When an I-on-S substitution in antifluorite rubidium sulphide (#225) (12.5% I doping) is calculated with LDA (remark: doubtful), the net μ_spin per cell is 0.006 μB and the highest spin moment of any atom is 0.000 μB.
When a neutral Al vacancy (site 3 of 5) in GaAl5P6 (P3m1) (36-atom cell) is calculated with r2SCAN (remark: doubtful), the net μ_spin per cell is 2.972 μB.